Calculated properties

HISS predicts that Bi3Br2ISr6 in #12 has a calculated band gap of 1.46 eV. r2SCAN predicts that Ti3PtZn2 in P4mm has a calculated band gap of 0.00 eV.